{"formula": "YUO₄", "sg": "P4/mmm, No. 123", "case": "+0.8% isotropic strain within the (001) plane", "xc": "HSE06", "remark": "doubtful", "N(E) within ~0.2 eV of EF [states/eV per atom]": 0.114, "spin polarization around the Fermi energy [%]": 100}
{"formula": "AlGa₄NAs₄", "sg": "R3m, No. 160", "xc": "WC", "N(E) within ~0.2 eV of EF [states/eV per atom]": 0.040}
{"formula": "UV₂", "sg": "Fd-3m, No. 227", "case": "under uniaxial strain of +3% in the [001] direction", "xc": "PBEsol+SOC", "N(E) within ~0.2 eV of EF [states/eV per atom]": 1.937, "E_strained − E_unstrained [meV/atom]": 7.290, "stress along the uniaxial loading direction (positive for tension) [GPa]": 4.805}
{"formula": "Zr4NbN4", "sg": "I4/m", "xc": "r2SCAN", "N(E) within ~0.2 eV of EF [states/eV per atom]": 0.320, "isotropic shear modulus μ (Hill approximation) [GPa]": 139.9, "Hill-averaged Young's modulus [GPa]": 350.5, "c11 [GPa]": 449.2, "c12 [GPa]": 167.9, "c13 [GPa]": 108.5}
{"formula": "Nb₂CO₂", "sg": "R-3m, No. 166", "xc": "BEEF-vdW", "N(E) within ~0.2 eV of EF [states/eV per atom]": 0.200}
{"formula": "HfNiSi₃", "sg": "P2/m, No. 10", "case": "+1.6% isotropic strain within the (100) plane", "xc": "vdW-DF-cx", "N(E) within ~0.2 eV of EF [states/eV per atom]": 0.204}
{"formula": "HgAsP", "sg": "C2", "xc": "LDA", "N(E) within ~0.2 eV of EF [states/eV per atom]": 0.312}
{"formula": "zinc diphosphide (ZnP₂)", "sg": "R3m, No. 160", "case": "-0.5% isotropic strain within the (11-20) plane", "xc": "HSE06", "N(E) within ~0.2 eV of EF [states/eV per atom]": 0.267, "mean Fermi velocity ⟨vF⟩ [10⁵ m/s]": 11.15}
{"formula": "Cs2MgPbP2", "sg": "P-4m2", "xc": "LDA (VWN)", "N(E) within ~0.2 eV of EF [states/eV per atom]": 0.224}
{"formula": "LaCoGe₆", "sg": "P4/mmm, No. 123", "xc": "r2SCAN+rVV10", "remark": "doubtful", "N(E) within ~0.2 eV of EF [states/eV per atom]": 0.533}
{"formula": "cubic Laves phase NbCr₂", "case": "pressurized to 1.5 GPa", "xc": "mBEEF", "N(E) within ~0.2 eV of EF [states/eV per atom]": 1.073}
{"formula": "Sc₄PAsSb₂", "sg": "P2/m, No. 10", "xc": "r2SCAN", "N(E) within ~0.2 eV of EF [states/eV per atom]": 0.162}
{"formula": "Sn₂N₂Se", "sg": "P6₃/mmc, No. 194", "xc": "PBEsol", "N(E) within ~0.2 eV of EF [states/eV per atom]": 0.209}
{"formula": "Ti₂ZnN MAX phase", "xc": "LDA", "N(E) within ~0.2 eV of EF [states/eV per atom]": 0.567}
{"formula": "ZrHg₂Sb", "sg": "I-4m2, No. 119", "case": "-1.6% isotropic strain within the (001) plane", "xc": "r2SCAN+SOC", "N(E) within ~0.2 eV of EF [states/eV per atom]": 0.454, "mean Fermi velocity ⟨vF⟩ [10⁵ m/s]": 4.771}
{"formula": "Cd₆Ni", "sg": "R-3, No. 148", "xc": "HSE12s", "N(E) within ~0.2 eV of EF [states/eV per atom]": 0.232}
{"formula": "Pd4AgGa", "sg": "Cmmm", "xc": "PBEsol", "N(E) within ~0.2 eV of EF [states/eV per atom]": 0.394, "isotropic shear modulus μ (Hill approximation) [GPa]": 44.30, "Hill-averaged Young's modulus [GPa]": 122.7, "VRH Poisson's ratio": 0.385, "vL (polycrystal) [km/s]": 4.569, "polycrystalline shear wave velocity [km/s]": 1.978}
{"formula": "LaAu6Si2", "sg": "P4/mmm", "case": "-1.6% biaxial strain in the (001) plane", "xc": "r2SCAN+rVV10", "N(E) within ~0.2 eV of EF [states/eV per atom]": 0.338, "mean biaxial stress (tension positive) [GPa]": -0.493}
{"formula": "V₃HfCN₃", "sg": "P4/mmm, No. 123", "xc": "PBEsol", "N(E) within ~0.2 eV of EF [states/eV per atom]": 0.742, "maximum spin magnetic moment on a single atom [μ_B]": 0.490}
{"formula": "Fe₃Pd₃Ni₂", "sg": "Pmmm, No. 47", "xc": "BEEF-vdW", "N(E) within ~0.2 eV of EF [states/eV per atom]": 0.714, "spin polarization around the Fermi energy [%]": -63.99, "maximum spin magnetic moment on a single atom [μ_B]": 3.088}
{"formula": "MnCoP", "sg": "P-62m, No. 189", "case": "fixed MnRhP cell", "xc": "optB88-vdW", "N(E) within ~0.2 eV of EF [states/eV per atom]": 0.642, "spin polarization around the Fermi energy [%]": -51.85, "maximum spin magnetic moment on a single atom [μ_B]": 3.191}
{"formula": "Hf2VNiSi4", "sg": "Pmm2", "case": "on the lattice of Hf2TiNiSi4", "xc": "PBEsol", "N(E) within ~0.2 eV of EF [states/eV per atom]": 0.608}
{"formula": "TaTcIrGa", "sg": "P4₂/mmc, No. 131", "xc": "mBEEF", "N(E) within ~0.2 eV of EF [states/eV per atom]": 0.117}
{"formula": "WTe3", "sg": "Cmcm", "case": "+3.6% shear strain between [001] and [100]", "xc": "HSE06", "N(E) within ~0.2 eV of EF [states/eV per atom]": 0.249}
{"formula": "niobium gallium carbide MAX phase", "case": "under uniaxial strain of +1.6% in the [11-20] direction", "xc": "PBEsol", "N(E) within ~0.2 eV of EF [states/eV per atom]": 0.435, "E_strained − E_unstrained [meV/atom]": 2.952, "stress along the uniaxial loading direction (positive for tension) [GPa]": 4.109}
{"formula": "Au2Cu3NiGa2", "sg": "Amm2", "xc": "HSE06", "N(E) within ~0.2 eV of EF [states/eV per atom]": 0.266}
{"formula": "Co₂Rh₃Al₄", "sg": "Pmmm, No. 47", "xc": "r2SCAN", "N(E) within ~0.2 eV of EF [states/eV per atom]": 0.484, "spin polarization around the Fermi energy [%]": -40.56, "maximum spin magnetic moment on a single atom [μ_B]": 2.160}
{"formula": "Ti₂CoAl₃", "sg": "R-3m, No. 166", "xc": "LAK", "N(E) within ~0.2 eV of EF [states/eV per atom]": 0.797}
{"formula": "Ti2Co3Al3", "sg": "P4mm", "xc": "LDA", "N(E) within ~0.2 eV of EF [states/eV per atom]": 0.602}
{"formula": "Hf6CuTeSe", "sg": "P-6", "xc": "r2SCAN", "N(E) within ~0.2 eV of EF [states/eV per atom]": 0.453}
{"formula": "AgCoCu₂Al₆", "sg": "P3m1, No. 156", "xc": "PBEsol", "N(E) within ~0.2 eV of EF [states/eV per atom]": 0.204}
{"formula": "Ca₂PdCuP₂", "sg": "P-6m2, No. 187", "xc": "OFR2", "N(E) within ~0.2 eV of EF [states/eV per atom]": 0.230}